Calculated properties

Task: estimate the r2SCAN with HSE06 band edges result for interstitial P in CuPt-ordered InGaP2 (R3m) (in the growth that favours it most).
Answer: ΔHf (EF = E_VBM + Eg/2) 2.66 eV

Q: What does r2SCAN+rVV10 give for a randomly substituted solid solution of ZnSnAs₁.₅Sb₀.₅ (I4̄2d)?
A: The ⟨dNN(Zn–Sb)⟩ is 2.61 Å, the ⟨dNN(Zn–As)⟩ is 2.46 Å, the ⟨dNN(Sn–Sb)⟩ is 2.78 Å and the ⟨dNN(Sn–As)⟩ is 2.63 Å.

Q: What does r2SCAN give for the (001) surface of Y₃In₅ intermetallic (Cmcm) (terminated by In over 2 Y)?
A: The work function is 3.8 eV.

Task: estimate the r2SCAN+rVV10 result for Vac_O⁰ in V₂O₅ (vanadium pentoxide) (Pnma) (Wyckoff position 4c at (0.29, 0.25, 0.88), O-rich limit).
Answer: ΔEf 2.1 eV